First-principles data

HSE06 run on monoclinic ZrO2 in P21/c, Y on Zr's site next to a vacancy of O, charge 0, spin 1/2, on the O site with 3 Zr at a mean 2.09 Å, about C1 symmetry, nucleus: Zr with 6 O at 2.04 to 2.26 Å, with the most spin (remark: hardly checked against measurements for such a metal; the orbital term is left out, and may be large; the isotropic part lacks core polarization) finished: Zr-91 spin-dipolar hyperfine constant A_dip (A∥ = A_iso + 2A_dip) = -15.2 MHz